Relaxed structures from a DFT study of Te on As's site next to a vacancy of As in GaAs (F-43m)

They can include metastable forms and reference structures, such as a clean host or a free molecule. Learned potentials proposed many of the starting structures, and made any amorphous part.

A periodic cell (As106Ga108Te), relaxed in HSE06:
215
Lattice="0 0 -17.0037 17.0042 0 0 0 -17.0043 0" pbc="T T T"
Ga 8.543 -14.197 -16.988
Ga 14.156 -14.191 -16.997
Ga 16.949 -11.372 -16.968
Ga 11.346 -11.342 -16.998
Ga 5.64 -5.759 -16.989
Ga 11.353 -5.651 -17
Ga 16.991 -5.68 -16.997
Ga 2.841 -2.835 -17
Ga 11.333 -0.027 -17
Ga 8.58 -8.468 -16.942
As 4.323 -12.583 -15.757
As 4.168 -7.307 -15.792
As 7.087 -15.582 -15.593
As 12.746 -15.611 -15.58
As 1.446 -15.55 -15.601
As 9.943 -12.766 -15.575
As 15.544 -12.779 -15.561
As 1.403 -9.932 -15.641
As 12.756 -9.922 -15.578
As 15.572 -7.086 -15.585
As 1.426 -4.272 -15.6
As 7.055 -4.288 -15.598
As 12.766 -4.234 -15.585
As 4.253 -1.413 -15.587
As 9.897 -1.433 -15.588
As 15.613 -1.409 -15.591
As 7.17 -9.907 -15.549
As 9.976 -7.056 -15.547
Ga 5.671 -14.075 -14.265
Ga 2.848 -5.788 -14.284
Ga 2.845 -16.981 -14.181
Ga 0.008 -14.169 -14.171
Ga 11.345 -14.185 -14.155
Ga 2.854 -11.319 -14.238
Ga 0.008 -8.506 -14.199
Ga 5.648 -8.509 -14.231
Ga 8.496 -5.667 -14.167
Ga 14.171 -5.662 -14.165
Ga 5.659 -2.854 -14.178
Ga 0.021 -2.839 -14.176
Ga 11.331 -2.832 -14.169
Ga 8.489 -0.005 -14.166
Ga 14.184 -0.007 -14.168
Ga 8.543 -11.352 -14.144
Ga 14.155 -11.343 -14.149
Ga 11.362 -8.505 -14.145
As 15.598 -15.589 -12.752
As 4.271 -15.53 -12.811
As 1.446 -12.74 -12.791
As 7.087 -12.748 -12.758
As 4.254 -9.922 -12.779
As 15.597 -9.922 -12.763
As 1.424 -7.102 -12.775
As 7.061 -7.096 -12.783
As 4.231 -4.312 -12.815
As 9.913 -4.249 -12.75
As 15.597 -4.246 -12.757
As 1.432 -1.407 -12.765
As 7.071 -1.426 -12.756
As 12.755 -1.417 -12.754
As 9.91 -15.594 -12.746
As 12.746 -12.76 -12.729
As 9.937 -9.917 -12.733
As 12.767 -7.08 -12.737
Ga 5.662 -16.975 -11.365
Ga 2.845 -14.159 -11.359
Ga 0.025 -11.336 -11.357
Ga 2.84 -8.515 -11.353
Ga 8.481 -8.506 -11.351
Ga 0.015 -5.67 -11.353
Ga 5.663 -5.674 -11.358
Ga 2.843 -2.852 -11.37
Ga 8.489 -14.174 -11.331
Ga 14.184 -14.172 -11.329
Ga 5.662 -11.332 -11.347
Ga 11.333 -11.34 -11.309
Ga 14.182 -8.506 -11.332
Ga 11.331 -5.669 -11.334
Ga 8.496 -2.833 -11.334
Ga 14.173 -2.834 -11.339
Ga 0.012 -0.001 -11.336
Ga 11.337 -0.001 -11.335
As 1.432 -15.576 -9.929
As 7.071 -15.584 -9.91
As 12.755 -15.586 -9.919
As 4.253 -12.753 -9.923
As 9.897 -12.752 -9.903
As 15.614 -12.749 -9.927
As 1.427 -9.921 -9.922
As 7.075 -9.921 -9.918
As 12.755 -9.918 -9.908
As 4.251 -7.09 -9.93
As 9.903 -7.089 -9.931
As 15.598 -7.081 -9.926
As 7.072 -4.255 -9.925
As 1.424 -4.247 -9.93
As 12.751 -4.249 -9.922
As 4.246 -1.4 -9.937
As 9.916 -1.417 -9.919
As 15.59 -1.413 -9.923
Ga 2.843 -16.971 -8.484
Ga 14.173 -17.002 -8.502
Ga 0.021 -14.165 -8.497
Ga 5.659 -14.162 -8.482
Ga 11.331 -14.171 -8.504
Ga 2.841 -11.34 -8.501
Ga 8.476 -11.336 -8.479
Ga 14.189 -11.336 -8.51
Ga 0 -8.506 -8.511
Ga 5.653 -8.51 -8.501
Ga 11.31 -8.506 -8.5
Ga 2.838 -5.671 -8.518
Ga 8.497 -5.67 -8.508
Ga 14.17 -5.668 -8.511
Ga 0.006 -2.827 -8.509
Ga 5.664 -2.822 -8.514
Ga 11.334 -2.833 -8.503
Ga 8.496 -0.002 -8.504
As 9.913 -15.59 -7.087
As 15.597 -15.583 -7.091
As 12.766 -12.755 -7.103
As 1.426 -12.74 -7.064
As 4.26 -9.939 -7.069
As 9.894 -9.92 -7.062
As 15.59 -9.914 -7.083
As 1.405 -7.068 -7.098
As 7.094 -7.108 -7.084
As 12.736 -7.081 -7.102
As 4.242 -4.251 -7.086
As 9.908 -4.249 -7.088
As 15.583 -4.241 -7.096
As 1.423 -1.406 -7.089
As 7.072 -1.411 -7.081
As 12.751 -1.414 -7.087
As 4.231 -15.526 -7.024
As 7.055 -12.742 -7.048
Ga 0.014 -16.987 -5.666
Ga 5.663 -16.983 -5.663
Ga 8.496 -14.174 -5.669
Ga 14.171 -14.175 -5.674
Ga 11.353 -11.34 -5.685
Ga 16.991 -11.344 -5.656
Ga 2.744 -8.572 -5.721
Ga 14.146 -8.501 -5.688
Ga 11.332 -5.662 -5.674
Ga 16.986 -5.662 -5.674
Ga 5.73 -5.628 -5.708
Ga 2.838 -2.818 -5.665
Ga 8.497 -2.828 -5.666
Ga 14.17 -2.825 -5.668
Ga 11.331 -0.002 -5.668
Ga 5.64 -11.351 -5.577
Ga 8.484 -8.506 -5.609
Ga 2.848 -14.057 -5.549
As 12.767 -15.604 -4.256
As 9.976 -12.794 -4.281
As 12.752 -9.921 -4.256
As 15.531 -7.055 -4.282
As 1.405 -4.238 -4.268
As 12.736 -4.234 -4.256
As 15.598 -1.41 -4.255
As 1.424 -15.565 -4.234
As 7.061 -15.558 -4.241
As 15.572 -12.756 -4.25
As 7.088 -9.957 -4.175
As 1.368 -9.908 -4.224
As 9.934 -7.091 -4.245
As 7.094 -4.252 -4.228
As 4.251 -1.407 -4.246
As 9.903 -1.406 -4.247
Te 4.36 -7.272 -4.064
As 4.168 -12.548 -4.029
Ga 8.58 -11.398 -2.868
Ga 16.934 -8.459 -2.877
Ga 2.84 -16.987 -2.821
Ga 8.481 -16.99 -2.831
Ga 11.362 -14.195 -2.832
Ga 0.007 -14.141 -2.831
Ga 5.648 -14.109 -2.827
Ga 14.165 -11.334 -2.829
Ga 11.342 -8.515 -2.821
Ga 8.484 -5.727 -2.83
Ga 2.743 -5.615 -2.765
Ga 14.146 -5.648 -2.835
Ga 0 -2.825 -2.83
Ga 5.653 -2.835 -2.826
Ga 11.31 -2.836 -2.83
Ga 14.182 -0.004 -2.83
Ga 2.794 -10.911 -2.448
Ga 5.918 -9.264 -2.072
As 4.254 -15.561 -1.415
As 9.937 -15.608 -1.419
As 15.597 -15.578 -1.414
As 7.17 -12.791 -1.429
As 12.756 -12.762 -1.414
As 1.402 -12.699 -1.405
As 9.928 -9.929 -1.407
As 15.58 -9.918 -1.418
As 7.088 -7.161 -1.379
As 1.368 -7.113 -1.428
As 12.752 -7.081 -1.415
As 4.26 -4.267 -1.398
As 9.894 -4.274 -1.416
As 15.59 -4.253 -1.422
As 1.427 -1.415 -1.416
As 7.075 -1.418 -1.416
As 12.755 -1.429 -1.418
Ga 2.794 -8.888 -0.426
Ga 5.847 -11.126 -0.211
Ga 0.024 -16.984 -0.001
Ga 5.662 -16.994 -0.004
Ga 2.853 -14.102 -0.017
Ga 14.165 -8.508 -0.003
Ga 8.476 -2.857 0
Ga 14.189 -2.826 0

A periodic cell (As106Ga108Te, charge +1, net moment 1 μB), relaxed in HSE06:
215
Lattice="0 0 -17.0037 17.0042 0 0 0 -17.0043 0" pbc="T T T"
Ga 8.499 -14.161 -16.994
Ga 5.669 -11.291 -16.987
Ga 11.312 -11.33 -16.996
Ga 14.17 -8.502 -16.998
Ga 5.672 -0.002 -16.999
Ga 8.422 -8.499 -16.924
As 1.414 -15.608 -15.597
As 7.086 -15.586 -15.582
As 12.738 -15.576 -15.583
As 4.289 -12.791 -15.603
As 15.581 -12.754 -15.59
As 9.889 -12.731 -15.57
As 1.407 -9.884 -15.613
As 12.74 -9.914 -15.592
As 9.91 -7.088 -15.579
As 15.596 -7.086 -15.587
As 4.231 -7.044 -15.6
As 12.752 -4.259 -15.586
As 1.399 -4.217 -15.609
As 7.086 -4.243 -15.588
As 4.254 -1.419 -15.59
As 9.922 -1.416 -15.585
As 15.573 -1.416 -15.589
As 6.941 -9.873 -15.44
Ga 2.611 -11.573 -14.397
Ga 11.316 -14.159 -14.167
Ga 16.978 -14.213 -14.2
Ga 14.15 -11.336 -14.185
Ga 0.024 -8.468 -14.15
Ga 11.327 -8.505 -14.163
Ga 8.502 -5.662 -14.178
Ga 14.176 -5.672 -14.17
Ga 2.797 -5.632 -14.201
Ga 5.668 -2.834 -14.166
Ga 11.338 -2.838 -14.171
Ga 16.991 -2.829 -14.172
Ga 2.833 -0.016 -14.172
Ga 8.507 0.001 -14.167
Ga 14.153 -0.002 -14.177
Ga 5.69 -14.19 -14.13
Ga 8.455 -11.324 -14.147
Ga 5.466 -8.421 -13.981
As 4.253 -15.609 -12.75
As 12.747 -12.749 -12.755
As 9.906 -9.917 -12.751
As 15.57 -9.903 -12.784
As 1.537 -7.151 -12.755
As 12.751 -7.085 -12.756
As 4.259 -4.26 -12.76
As 9.918 -4.251 -12.751
As 15.619 -4.285 -12.753
As 1.416 -1.424 -12.755
As 7.091 -1.418 -12.755
As 9.909 -15.577 -12.747
As 15.578 -15.599 -12.748
As 1.404 -12.812 -12.727
As 7.031 -12.713 -12.72
As 7.09 -7.059 -12.727
As 12.759 -1.427 -12.749
Ga 3.585 -8.502 -11.999
Ga 16.912 -11.393 -11.409
Ga 5.537 -11.23 -11.381
Ga 0.074 -5.713 -11.356
Ga 11.34 -17 -11.339
Ga 2.863 -14.213 -11.304
Ga 8.481 -14.154 -11.331
Ga 14.158 -14.175 -11.342
Ga 11.325 -11.335 -11.34
Ga 8.501 -8.498 -11.326
Ga 14.157 -8.506 -11.337
Ga 11.335 -5.67 -11.336
Ga 5.715 -5.618 -11.301
Ga 14.189 -2.856 -11.343
Ga 2.852 -2.838 -11.35
Ga 8.521 -2.817 -11.335
Ga 0 -0.014 -11.338
Ga 5.679 -0.013 -11.327
Te 1.609 -9.839 -10.098
As 4.299 -7.131 -10.005
As 1.413 -15.605 -9.913
As 7.094 -15.598 -9.916
As 12.754 -15.588 -9.917
As 4.276 -12.779 -9.918
As 9.917 -12.755 -9.921
As 15.576 -12.767 -9.908
As 7.076 -9.928 -9.939
As 12.744 -9.919 -9.922
As 9.919 -7.082 -9.916
As 15.59 -7.075 -9.947
As 1.431 -4.256 -9.936
As 12.755 -4.253 -9.924
As 7.117 -4.212 -9.897
As 4.254 -1.423 -9.917
As 9.934 -1.409 -9.915
As 15.59 -1.428 -9.922
Ga 2.848 -5.712 -8.575
Ga 0.005 -14.185 -8.5
Ga 5.692 -14.193 -8.491
Ga 11.334 -14.172 -8.501
Ga 8.497 -11.342 -8.511
Ga 14.155 -11.334 -8.505
Ga 5.702 -8.49 -8.525
Ga 11.331 -8.501 -8.499
Ga 16.961 -8.43 -8.46
Ga 8.512 -5.662 -8.494
Ga 14.17 -5.664 -8.507
Ga 0.007 -2.846 -8.509
Ga 5.674 -2.826 -8.489
Ga 11.343 -2.834 -8.501
Ga 2.841 -0.012 -8.496
Ga 8.512 -0.005 -8.494
Ga 14.173 -0.007 -8.506
Ga 2.919 -11.433 -8.418
As 4.253 -15.595 -7.08
As 9.921 -15.585 -7.079
As 15.586 -15.592 -7.086
As 1.404 -12.77 -7.064
As 7.09 -12.754 -7.083
As 12.749 -12.752 -7.082
As 4.283 -9.908 -7.084
As 9.915 -9.922 -7.089
As 15.592 -9.932 -7.091
As 1.445 -7.079 -7.087
As 7.095 -7.083 -7.083
As 12.757 -7.087 -7.089
As 4.254 -4.287 -7.121
As 15.591 -4.255 -7.091
As 9.928 -4.249 -7.079
As 1.42 -1.429 -7.089
As 7.089 -1.411 -7.072
As 12.757 -1.417 -7.084
Ga 5.672 -17.002 -5.656
Ga 2.842 -14.184 -5.658
Ga 8.505 -14.167 -5.66
Ga 14.167 -14.174 -5.669
Ga -0.001 -11.335 -5.653
Ga 5.684 -11.335 -5.66
Ga 11.329 -11.334 -5.665
Ga 2.845 -8.515 -5.667
Ga 8.508 -8.503 -5.668
Ga 14.165 -8.501 -5.664
Ga 0.005 -5.665 -5.671
Ga 5.673 -5.671 -5.673
Ga 11.342 -5.669 -5.665
Ga 2.842 -2.859 -5.691
Ga 8.506 -2.836 -5.662
Ga 14.173 -2.837 -5.671
Ga 0.002 -0.009 -5.673
Ga 11.337 -0.001 -5.666
As 1.414 -15.593 -4.253
As 4.255 -12.752 -4.253
As 4.253 -7.085 -4.256
As 15.59 -7.087 -4.258
As 1.421 -4.254 -4.256
As 12.755 -4.25 -4.252
As 4.252 -1.432 -4.264
As 15.586 -1.418 -4.254
As 7.084 -15.577 -4.24
As 12.75 -15.586 -4.249
As 15.578 -12.753 -4.249
As 9.915 -12.746 -4.24
As 1.419 -9.918 -4.249
As 7.093 -9.917 -4.246
As 12.738 -9.916 -4.239
As 9.922 -7.087 -4.248
As 7.085 -4.256 -4.25
As 9.919 -1.414 -4.247
Ga 8.502 -17 -2.83
Ga 5.671 -14.156 -2.822
Ga 11.332 -14.169 -2.831
Ga 16.996 -14.178 -2.84
Ga 2.836 -11.34 -2.84
Ga 8.499 -11.33 -2.817
Ga 14.157 -11.338 -2.831
Ga 0 -8.499 -2.837
Ga 5.673 -8.498 -2.839
Ga 11.311 -8.503 -2.805
Ga 2.837 -5.669 -2.838
Ga 8.505 -5.672 -2.831
Ga 14.167 -5.671 -2.838
Ga -0.002 -2.838 -2.841
Ga 5.67 -2.835 -2.836
Ga 11.336 -2.834 -2.834
Ga 2.832 -0.012 -2.847
Ga 14.166 -0.004 -2.837
As 4.257 -15.598 -1.427
As 9.913 -15.58 -1.411
As 15.578 -15.587 -1.419
As 1.416 -12.758 -1.426
As 7.076 -12.734 -1.392
As 12.737 -12.745 -1.41
As 4.25 -9.917 -1.428
As 9.868 -9.904 -1.368
As 15.581 -9.914 -1.423
As 1.411 -7.08 -1.421
As 7.079 -7.086 -1.411
As 12.754 -7.087 -1.414
As 9.919 -4.252 -1.416
As 15.582 -4.251 -1.424
As 4.248 -4.247 -1.423
As 1.413 -1.416 -1.428
As 7.085 -1.416 -1.418
As 12.749 -1.415 -1.417
Ga 11.332 -17.001 0
Ga 2.817 -14.201 -0.024
Ga 14.156 -14.172 -0.005
Ga 16.986 -11.352 -0.024
Ga 2.861 -8.478 -0.025
Ga 5.678 -5.652 -0.01
Ga 11.331 -5.674 0
Ga 17 -5.659 -0.004
Ga 2.835 -2.823 -0.013
Ga 8.506 -2.83 -0.001
Ga 14.162 -2.839 -0.004
Ga 16.991 -0.012 -0.012

A periodic cell (As106Ga108Te, charge +2), relaxed in HSE06:
215
Lattice="0 0 -17.0037 17.0042 0 0 0 -17.0043 0" pbc="T T T"
Ga 8.47 -14.135 -16.987
Ga 2.837 -8.514 -17.001
Ga 0.036 -5.701 -16.985
Ga 11.419 -5.769 -16.944
Ga 8.402 -2.749 -16.944
Ga 11.084 -16.741 -16.774
Ga 14.452 -3.104 -16.747
As 1.396 -15.595 -15.605
As 7.074 -15.58 -15.586
As 12.784 -15.568 -15.558
As 4.239 -12.755 -15.594
As 15.58 -12.774 -15.606
As 9.916 -12.743 -15.584
As 1.416 -9.933 -15.594
As 7.081 -9.917 -15.589
As 12.757 -9.922 -15.59
As 4.254 -7.09 -15.59
As 9.911 -7.097 -15.576
As 15.596 -7.098 -15.583
As 1.429 -4.255 -15.582
As 7.075 -4.261 -15.578
As 4.249 -1.414 -15.59
As 15.616 -1.386 -15.551
As 12.743 -4.274 -15.53
As 9.905 -1.428 -15.538
Ga 5.653 -14.161 -14.166
Ga 17.002 -14.173 -14.179
Ga 2.832 -11.339 -14.168
Ga 8.494 -11.329 -14.163
Ga 14.173 -11.349 -14.182
Ga 0.011 -8.52 -14.165
Ga 5.669 -8.502 -14.166
Ga 11.345 -8.514 -14.163
Ga 2.844 -5.679 -14.162
Ga 8.506 -5.666 -14.159
Ga 5.658 -2.828 -14.165
Ga 2.823 0.001 -14.182
Ga 8.468 -16.966 -14.125
Ga 11.314 -14.141 -14.139
Ga 14.211 -5.709 -14.119
Ga 0.035 -2.857 -14.133
Ga 11.348 -2.824 -14.107
Ga 14.156 -0.015 -14.119
As 4.237 -15.587 -12.761
As 15.59 -15.585 -12.752
As 1.411 -12.759 -12.758
As 7.076 -12.748 -12.754
As 4.25 -9.92 -12.755
As 9.918 -9.915 -12.752
As 15.588 -9.935 -12.761
As 1.423 -7.095 -12.754
As 7.088 -7.083 -12.752
As 4.257 -4.254 -12.752
As 9.914 -15.574 -12.733
As 12.759 -12.744 -12.744
As 12.752 -7.099 -12.738
As 9.918 -4.254 -12.741
As 15.603 -4.258 -12.731
As 1.43 -1.413 -12.741
As 7.074 -1.42 -12.741
As 12.755 -1.417 -12.709
Ga 5.65 -16.996 -11.333
Ga 11.325 -16.991 -11.31
Ga 2.829 -14.17 -11.336
Ga 8.487 -14.154 -11.323
Ga 14.172 -14.17 -11.33
Ga 0.002 -11.343 -11.336
Ga 5.663 -11.333 -11.332
Ga 11.333 -11.322 -11.328
Ga 2.839 -8.508 -11.332
Ga 8.504 -8.499 -11.33
Ga 14.18 -8.523 -11.332
Ga 0.018 -5.686 -11.322
Ga 5.673 -5.668 -11.33
Ga 11.343 -5.671 -11.323
Ga 2.85 -2.838 -11.328
Ga 8.501 -2.829 -11.324
Ga 14.186 -2.847 -11.31
Ga 0.002 0 -11.33
As 1.417 -15.588 -9.917
As 7.069 -15.582 -9.922
As 12.756 -15.581 -9.915
As 4.245 -12.753 -9.921
As 15.587 -12.753 -9.917
As 9.914 -12.738 -9.923
As 1.417 -9.925 -9.921
As 7.084 -9.915 -9.921
As 12.755 -9.915 -9.904
As 4.255 -7.087 -9.92
As 9.922 -7.082 -9.913
As 15.593 -7.102 -9.921
As 1.433 -4.257 -9.923
As 12.756 -4.255 -9.912
As 7.088 -4.249 -9.913
As 4.256 -1.418 -9.905
As 9.915 -1.415 -9.912
As 15.594 -1.415 -9.914
Ga 8.486 -16.999 -8.511
Ga 0.001 -14.17 -8.502
Ga 5.657 -14.166 -8.499
Ga 11.336 -14.151 -8.516
Ga 2.833 -11.338 -8.501
Ga 8.498 -11.329 -8.502
Ga 14.171 -11.341 -8.493
Ga 0.005 -8.514 -8.497
Ga 5.669 -8.502 -8.501
Ga 11.342 -8.487 -8.486
Ga 2.842 -5.673 -8.501
Ga 8.505 -5.666 -8.499
Ga 14.176 -5.685 -8.511
Ga 0.02 -2.836 -8.516
Ga 5.684 -2.829 -8.486
Ga 11.35 -2.821 -8.502
Ga 2.829 0 -8.494
Ga 14.167 -0.003 -8.502
As 4.245 -15.587 -7.08
As 9.897 -15.558 -7.126
As 15.584 -15.59 -7.091
As 1.414 -12.755 -7.084
As 12.751 -12.759 -7.079
As 7.076 -12.745 -7.088
As 4.25 -9.919 -7.087
As 9.922 -9.917 -7.087
As 15.587 -9.924 -7.078
As 1.424 -7.092 -7.086
As 7.088 -7.082 -7.085
As 12.756 -7.06 -7.06
As 15.617 -4.273 -7.127
As 4.252 -4.247 -7.087
As 9.93 -4.24 -7.091
As 1.409 -1.42 -7.078
As 7.108 -1.415 -7.062
As 12.757 -1.411 -7.081
Ga 5.67 -17.002 -5.67
Ga 11.299 -16.962 -5.722
Ga 16.993 -16.997 -5.668
Ga 2.825 -14.171 -5.664
Ga 8.495 -14.162 -5.681
Ga 14.177 -14.18 -5.67
Ga -0.001 -11.345 -5.663
Ga 5.661 -11.333 -5.669
Ga 11.337 -11.334 -5.672
Ga 2.837 -8.509 -5.668
Ga 8.502 -8.506 -5.678
Ga 14.173 -8.5 -5.669
Ga 0.008 -5.675 -5.679
Ga 5.664 -5.668 -5.678
Ga 14.212 -2.87 -5.725
Ga 2.835 -2.834 -5.671
Ga 8.554 -2.827 -5.651
Ga 11.343 -5.614 -5.648
As 7.085 -15.58 -4.258
As 12.73 -15.604 -4.268
As 4.245 -12.755 -4.252
As 9.913 -12.749 -4.261
As 1.414 -9.923 -4.251
As 7.085 -9.915 -4.253
As 12.755 -9.919 -4.255
As 4.253 -7.083 -4.252
As 9.946 -7.089 -4.267
As 15.592 -7.082 -4.256
As 1.418 -4.255 -4.258
As 7.081 -4.224 -4.268
As 4.25 -1.414 -4.255
As 15.564 -1.439 -4.267
As 1.404 -15.597 -4.249
As 15.577 -12.766 -4.248
As 12.779 -4.172 -4.234
As 9.99 -1.391 -4.235
Ga 11.359 -14.145 -2.862
Ga 8.453 -5.717 -2.928
Ga 14.158 -5.662 -2.868
Ga 0.023 -2.807 -2.861
Ga 11.941 -2.22 -2.893
Ga 13.942 -0.221 -2.865
Ga 8.506 -0.008 -2.87
Ga 16.925 -14.25 -2.839
Ga 5.663 -14.17 -2.838
Ga 2.806 -11.364 -2.836
Ga 8.5 -11.335 -2.841
Ga 14.171 -11.336 -2.839
Ga -0.001 -8.506 -2.837
Ga 5.664 -8.506 -2.839
Ga 11.337 -8.518 -2.834
Ga 2.834 -5.669 -2.84
Ga 5.652 -2.833 -2.834
Ga 2.835 0.002 -2.84
As 15.438 -15.736 -1.46
As 9.887 -15.543 -1.461
As 15.631 -4.282 -1.46
Te 10.11 -4.061 -1.504
As 4.239 -15.578 -1.423
As 1.366 -12.804 -1.432
As 7.072 -12.742 -1.425
As 12.751 -12.747 -1.421
As 4.238 -9.931 -1.424
As 9.919 -9.925 -1.42
As 15.596 -9.93 -1.422
As 1.428 -7.097 -1.424
As 7.095 -7.076 -1.41
As 12.786 -7.108 -1.434
As 4.245 -4.251 -1.42
As 1.424 -1.419 -1.42
As 7.062 -1.383 -1.437
Ga 5.646 -16.984 -0.001
Ga 16.994 -16.998 -0.043
Ga 2.817 -14.169 -0.007
Ga 14.175 -14.181 -0.042
Ga 0.001 -11.354 -0.007
Ga 5.656 -11.333 0.002
Ga 11.337 -11.333 0.001
Ga 8.504 -8.515 -0.006
Ga 14.191 -8.525 0.001
Ga 5.656 -5.666 -0.006
Ga 2.837 -2.834 0.001
